Computed values

HSE06 hybrid DFT gives the (11-20) surface of Ti2NAs in R3m (4.7 Å film) (remark: doubtful: it includes the strain energy of another functional's geometry) a surface energy σ of 1.8 J/m2.

r2SCAN+SOC gives the (010) surface of Sc6Te3SeS2 in C2/m (11.6 Å film) (remark: doubtful: it includes the strain energy of another functional's geometry) a surface energy σ of 1.0 J/m2.